Crystal & Space group & Functional & me* [m_e] \\
\hline
ordered Ta0.5Nb0.5O2 & #12 & DFT-r2SCAN & 1.30 \\